formula & space group & system & method & remark & result \\
\hline
Ge4SeS3 & P-1 & ruthenium substitutional on germanium (Ru_Ge), an ordered alloy, on the 2i site with 3 S neighbours at a mean 2.44 Å & DD-RSH-CAM & less sure for a partly filled d or f shell; a charge may not be stable & transition level above valence band (0/-1) 1.19 eV; transition level below conduction band (0/-1) 0.39 eV; transition level above valence band (-1/-2) 1.36 eV; transition level below conduction band (-1/-2) 0.21 eV \\
non-crystalline In-Zn oxide of metal composition In:Zn = 1:2 & - & O atom (bonded to 4 Zn; 2.85 Å from the defect) at an O vacancy holding one H (charge +1; as H on metal; the missing O was bonded to 3 In and 2 Zn; nearest metals Zn at 1.9 Å, In at 2.1 Å, In at 2.5 Å, In at 2.7 Å and Zn at 2.7 Å) & r²SCAN & not checked against measurements; a learned potential made the glass; without the cell's charged background, about 0.2 eV higher per unit of positive charge; with the core hole its sign may differ & initial-state O 1s binding-energy shift (relative to its element's mean in the defect-free film) 0.10 eV; initial-state O 1s binding-energy shift (relative to the same atom without the defect) -0.08 eV \\
VN & P-6m2 & chromium hopping between interstitial positions & RPBE on r2SCAN geometries & not checked against measurements & migration barrier (along [001]) 1.15 eV; upper bound on the migration barrier (in all three dimensions) 1.71 eV; solution energy at the highest saddle (against bulk Cr) 9.46 eV \\
α-cristobalite SiO2(101) surface with 4.9 single silanol groups per nm² & - & band of the torsion of OH2 bonded to La (mixed with the rock of OH2 bonded to La; one mode per cell) at the reacting site after the step La-O-H* + Hf(NMe2)4 → La-O-Hf(NMe2)3* + HNMe2 (earlier: LaCp3 binds at O-H and loses Cp as CpH, then H2O replaces the grafted group's Cp with OH, releasing CpH (twice)), 1.6 nm² cell & r2SCAN+rVV10 & not checked against measurements; other bonds also changed, which the equation doesn't show; the product may have lower forms & infrared intensity (per cell, field normal to the surface) 53 km/mol \\
NiAl & Pm-3m & randomly placed Ta atoms on Al sites, 2.8 per 100 lattice sites, or 6% of the Al sites, begun with parallel moments & LDA on PBEsol geometries & - & density of states at the Fermi level 0.39 states/(eV atom) \\
HfZrO4 & Pc & aluminum–tungsten defect pair (Al_Zr–W_Hf), polar orthorhombic phase, Hf and Zr in alternate (001) planes, charge +2, spin 1/2, about C1 symmetry, nucleus: Zr with 7 O at 2.05 to 2.53 Å, 2.53 Å from the atom with the most spin & DD-PBE0 on HSE06 geometries & the isotropic part is numerically unsure by about 3 MHz; the isotropic part lacks core polarization & isotropic ⁹¹Zr hyperfine coupling a 3.97 MHz \\
the first transition state in the aqueous oxidation of the Ga-P bond of Ga(OH)2(H2O)-PH2 (a cluster model of GaP) by H2O2 with H3O⁺ & - & 3 further explicit waters, etchant at 1 mol/L, its parts already together, multistep oxidation; at this point: 3 H transfers & ωB97M-V/SMD//B3LYP-D4 & - & Ga-P Wiberg bond order (bond to the leaving group) 0.83; intrinsic atomic orbital charge on the central Ga 1.18 e; intrinsic atomic orbital charge on the leaving P 0.05 e \\
gaseous TiCl4(thf) & - & name: tetrachloro(tetrahydrofuran)titanium & ωB97M-V//ωB97X-D3(BJ) & - & Cl 3p share of the orbital emptied by vertical ionization 97 %; root-mean-square radius of the orbital emptied by vertical ionization 2.1 Å \\
amorphous oxide with a metal composition of In:Ga:Zn = 3:2:1 & - & O atom (bonded to 2 Ga and 1 Zn; 2.81 Å from the defect) at an O vacancy holding one H (charge -1; as H on metal; the missing O was bonded to 2 In, 1 Ga and 1 Zn; nearest metals Ga at 1.9 Å, Zn at 2.1 Å, In at 2.2 Å, In at 2.4 Å and In at 3.6 Å) & HSE06 on r2SCAN geometries & such values missed their lab check; a learned potential made the glass; it may ionize in a larger cell; metals trap two of the electrons, and in HSE06 such forms are almost never as stable as charge +1 & quadrupole coupling C_Q of ¹⁷O 6.14 MHz \\
gaseous As(SH)2 & - & name: bis(sulfanyl)arsenic & binary-encounter-Bethe (BEB) theory on Hartree-Fock orbitals with an ωB97M-V threshold & this method missed its lab check & peak total electron-impact ionization cross section 12.0 Å² \\
Co(CH2CHCH2)(CO)3* → Co(CO)3* + CH2CHCH2* on Co-precovered, Si-terminated CoSi2(111) (6.1 Co/nm²) & - & 1.49 nm² cell & harmonic transition-state theory on RPBE//rev-vdW-DF2 & the barrier may be far too high, as the path may not begin at the reactant's lowest pose; a lower path, on which other bonds change too, may exist; only an estimate, as no saddle converged; may be too fast, as any rise to the separated fragments isn't counted & log10 of the reaction probability per collision from the gas (300 °C) -7.9 \\
Zr & P63/mmc & B interstitial at the 1/3⟨11-20⟩{1-100} edge dislocation, Burgers vector 1/3⟨11-20⟩, line along [0001], glide plane (1-100), one defect per 10.2 Å of line & PBEsol & - & distance from B to its nearest atom (at the core) 2.31 Å; Löwdin charge of B (at the core) -0.79 e; distance of its best site from the core's centre 4.0 Å; excess Voronoi volume of its best site in the clean core 3.5 % \\
polar orthorhombic (Pca21) HfO2 with Al on 12.5% of the cation sites and Mo on 6.25% of the cation sites & - & stress-free, one quasi-random Hf26Al4Mo2O64 cell & r²SCAN & not checked against measurements & lattice constant a 5.295 Å; lattice constant b 4.981 Å; lattice constant c 5.028 Å \\
ferroelectric Pca21-phase Hf0.5Zr0.5O2 with uncompensated V_O (1.56% of O sites) & - & clamped to the polar phase's (111) plane at +2% biaxial strain, in its own lowest orientation, one quasi-random Hf16Zr16O63 cell & LDA & not checked against measurements & energy relative to the polar Pca21 film 0.0 meV per formula unit \\
amorphous oxide with a metal composition of In:Ga:Zn = 2:3:1 & - & O atom (bonded to 2 In and 2 Ga; 3.07 Å from the defect) at interstitial H (charge +1; as a hydroxyl; nearest metals Ga at 2.5 Å, In at 2.6 Å, Ga at 2.7 Å, In at 2.9 Å and Ga at 2.9 Å) & HSE06 on r2SCAN geometries & such values missed their lab check; a learned potential made the glass & quadrupole coupling C_Q of ¹⁷O 3.71 MHz \\
m-ZrO2 & - & aluminum–silicon defect pair (Al_Zr–Si_Zr), charge -1, C1 symmetry & RPBE at r2SCAN's lattice & - & mean distance from Si to 4 O neighbours (for the defect's Si, 72-site cell, one k-point) 1.671 Å; mean distance from Al to 2 O neighbours (for the defect's Al, 72-site cell, one k-point) 1.901 Å \\
the Al-terminated θ-CuAl2(110) / 7 atomic planes of N-terminated rock-salt TaN(111) / Al-terminated θ-CuAl2(110) junction & - & listed from the bottom up, matched at 3:7:3 surface cells, strained by up to 2.1%, each crystal's close-packed rows turned from the last one's by 17° then 17° & r²SCAN & an idealized interface; a layer is distorted or partly rebuilt & shortest Cu-N distance (between the lower CuAl2 and the TaN) 3.06 Å; shortest Cu-Ta distance (between the lower CuAl2 and the TaN) 2.50 Å \\
the gas-phase reaction IrI3 + NH3 → IrI2(NH2) + HI & - & - & transition-state theory on CCSD(T)//PBE0-D3(BJ) & not checked against measurements; a ground state's spin is unsure; the program warned about an electronic state; the products need a change of spin; the barrier from the reactants' complex may be much higher & log10 of the rate per molecule in s⁻¹ under 100 Pa of the co-reactant (200 °C) -3.8; log10 of the rate per molecule in s⁻¹ under 100 Pa of the co-reactant (300 °C) -2.7; log10 of the rate per molecule in s⁻¹ under 100 Pa of the co-reactant (400 °C) -1.8 \\
F-doped amorphous Ga-Zn-O (one F_O, Ga:Zn = 1:2) & - & at an O site originally bonded to Ga at 1.86 Å, Ga at 1.88 Å, Zn at 1.96 Å, Fermi level at the conduction band minimum, against ½F2 and ½O2 & HISS & a learned potential made the glass; not checked against measurements; one site in one model & formation energy (charge +1) 0.27 eV; formation energy (charge -1) 0.61 eV \\
InAl3As4 & P-43m & phosphorus substitutional on aluminum (P_Al), an ordered alloy & r²SCAN & - & unpaired electrons (charge +2) 0.0; unpaired electrons (charge +1) 1; unpaired electrons (charge 0) 0.0; unpaired electrons (charge -1) 1; unpaired electrons (charge -2) 0.0; local moment on the P atom (charge +1, in its PAW sphere) 0.10 μB \\
outward migration of atomic hydrogen at the silicon-terminated (10-12) surface of TaSi2 & - & the most weakly bound atom of an adsorbed layer of 9.8 H atoms/nm² (10 per cell), with the others left on the surface, from its most stable site 2.15 to 4.3 Å deep to that up to 2.15 Å deep & BEEF-vdW on rescaled rev-vdW-DF2 geometries & not checked against measurements; the saddle leads to a state with another adatom moved; not the effective barrier, as the route passes a lower minimum that would trap the atom & energy of the saddle point relative to the starting site (without zero-point energy) 0.55 eV \\
InAlP2 (P-4m2) with Sn on 6.25% of the In sites (6.8×10²⁰ cm⁻³) & - & ordered alloy, periodic array of neutral dopants, at the undoped r2SCAN lattice, no spin-orbit coupling & HSE06 on r2SCAN geometries & not checked against measurements; unreliable, as the coarse k-mesh may polarize the carriers falsely; its carriers are neither clearly free nor bound & spin splitting of the valence band edge (minority minus majority) 0.015 eV; spin splitting of the conduction band edge (minority minus majority) 0.029 eV \\
Si0.5Ge0.5(100)-(2×1), with one Cl on each dimer atom & - & one impact of a neutral 25 eV Kr atom, incident along the normal, on a line that passes 0.53 Å from Cl 2.0 Å above the top and 1.22 Å from Ge at the top, slab at 0 K, depths below the host's highest atom, negative above it & r2SCAN molecular dynamics & one trajectory, not a mean & kinetic energy of the slab (at 61.5 fs) 15.86 eV; kinetic energy of the slab (at 82.9 fs) 12.07 eV; kinetic energy of the slab (at 187 fs) 7.50 eV; kinetic energy of the slab (at 313 fs) 6.56 eV; kinetic energy of the slab (at 397 fs) 6.05 eV; kinetic energy of the slab (at 523 fs) 5.33 eV \\
additional rhodium atom in the amorphous Al3O3N matrix & - & charge -1, Fermi level at mid-gap, mean over cells' lowest sites & DD-PBE0 on r2SCAN geometries & not checked against measurements; a learned potential made the glass & solution energy (against a free Rh atom) -0.63 eV \\
zinc-blende CdTe & F-43m & interstitial Te, charge 0, atom: Cd with 5 Te at 2.80 to 3.56 Å, 2.9 Å from the defect & r²SCAN & - & Bader charge of Cd (ground state) 0.62 e; change in the Bader charge of Cd (from the perfect crystal) 0.02 e \\
single Cs atom on freestanding 1T-HfSe2 monolayer with two Se vacancies at nearest sites on opposite faces & - & at the transition state for passing through & r2SCAN+rVV10 & the spin state depends on the k-mesh & Hirshfeld moment of Cs 0.03 μB; net spin moment 3 μB \\
amorphous Si3N4 with 4.3 NH2 and 4.3 NH per nm² & - & etch step (*N)3Si(NH2) + HF(g) + HF(g) → (*N)2SiF(NH2) + *NH + HF(g) (HF breaking the Si-N back bond, with a second HF as the proton's relay), at a site where one Si atom starts bonded to N at 1.73, N at 1.73, N at 1.79, N at 1.79 Å, 1.16 nm² cell & RPBE//r2SCAN+rVV10 & r2SCAN+rVV10 missed its lab check on barriers; a higher saddle may lie on the way; its edge-sharing tetrahedra may be unusually reactive; one patch of a glass that a learned potential made; one site of one small amorphous model; the saddle may be that of another motion; the surface is metastable, as it has a lower form & activation barrier (from the adsorbed state) 0.96 eV; transition-state energy (relative to the separated reactants) -0.18 eV; reverse barrier (from the adsorbed products) 1.76 eV \\
the reaction Al(CH3)2Cl* → Al(CH3)Cl* + CH3* on Al-terminated θ-CuAl2(001) precovered with 8.2 Cl per nm² & - & 1.46 nm² cell & rev-vdW-DF2 & this method missed its lab check on clean surfaces' barriers; the surface itself rearranges; the layer rearranges into a higher form than its reference, and a lower one may exist; only an estimate, as no saddle converged; it binds differently on the clean surface & energy of the transition state less that on the clean surface, both relative to the gas 2.42 eV \\
the aqueous oxidation of the Si-H bond of Si(SiH3)3-H (a cluster model of silicon) by HO2⁻ & - & no further explicit waters, etchant at 1 mol/L, multistep oxidation & r2SCAN-D4/SMD//B3LYP-D4 & this method missed its lab check; the change with temperature is unreliable; B3LYP-D4 and ωB97M-V disagree, so the saddle may be misplaced; with so few waters the barrier may be far off & log10 of the Eyring rate per bond in s⁻¹ (80 °C, 1 mol/L of etchant) 8.5 \\
vacant O site near the interface of orthorhombic-phase HfO2(100) on amorphous Al2O3 & - & 0.1 Å into the orthorhombic HfO2 from interface 2, at a site bonded to 1 Al + 2 Hf & HSE06 & one site in one model; this method missed its lab check & isotropic Hf-177 hyperfine coupling of the atom with the most spin (charge state -1) -30.8 MHz \\
a free-standing (0001) film of 3 cation layers cut from wurtzite (P63mc) GaN & - & 2×2 cell, with 3 × (OH⁻ added on the positive face and H⁺ added on the negative face) per 35 Å² cell & HSE06 on r2SCAN+rVV10 geometries & not checked against measurements & surface energy (mean of both faces, relative to the crystal and free H2O at 0 K) 0.28 J/m2; energy relative to the bulk wurtzite (P63mc) phase and free H2O at 0 K 101.0 meV per cation \\
the aqueous cleavage of the Si-O bond of Si(OSiH3)2F-OSiH3 (a cluster model of SiO2) by HF with H3O⁺ & - & 3 further explicit waters, etchant at 1 mol/L, its parts already together, associative path & PBE0-D3(BJ)/SMD//B3LYP-D4 & this method missed its lab check; in ωB97M-V/SMD it lies below a neighboring minimum, so is no barrier from that side & Gibbs energy of the second transition state relative to the separated reactants (H transfer, 25 °C) 58.7 kJ/mol \\